At the r2SCAN level, tetragonal Cr₄Co₁₁H₁₅ (I4/m) shows a net moment of 0.00 μB per atom.
At the PBEsol level, monoclinic Ti₄B₂N (C2/m) shows a shear modulus of 159 GPa and a Young's modulus of 378 GPa.
At the r2SCAN level, hexagonal ScZn₂Ge₂ (P6₃/mmc) (non-spin-polarized) shows a volume of 18.9 Å³ per atom.
According to r2SCAN, orthorhombic YCu₄In (Cmmm) has a net moment of 0.00 μB per atom.
At the HSE06 level, orthorhombic VBO₄ (C222₁) shows a calculated least direct gap of 4.52 eV, a density of 2.36 g/cm³ and an energy above competing phases of -5 meV/atom.
At the r²SCAN+rVV10 level, triclinic NbVO₄F₂ (P1̄) shows a density of 4.17 g/cm³, an energy above competing phases of 25 meV/atom and a cohesive energy of 5.99 eV/atom.
At the r²SCAN+rVV10 level, monoclinic Mo₂Te₃ (C2/c) shows a volume of 26.6 Å³ per atom.
At the r2SCAN level, rhombohedral HfNbNi₂ (R3̄m) (non-spin-polarized) shows a density of 10.92 g/cm³, a cohesive energy of 5.80 eV/atom and a states at Fermi level of 0.897 per eV per atom.